Compound & Case & Theory & Remark & Substitution energy (Br taken from gaseous HBr minus ½ H2, Si returned to solid Si) [eV] & Segregation energy (from the like site 3.8 Å deep, negative if this site is favored) [eV] \\
\hline
substitutional Br at a top-layer Si site of Co/Si-terminated CoSi2(110) & Br relaxes off the site & RPBE on rescaled rev-vdW-DF2 geometries & the same calculation in rev-vdW-DF2 missed its lab check on pure metals & 0.32 & -3.43 \\